Simulation summary

- Ba2FeAuO5 [Pmmm]: r2SCAN largest atomic moment 3.55 μB, magnetisation 0.40 T, size of the spin polarisation at Fermi level 48 %, lead of parallel spins over the best other order 12 meV per magnetic atom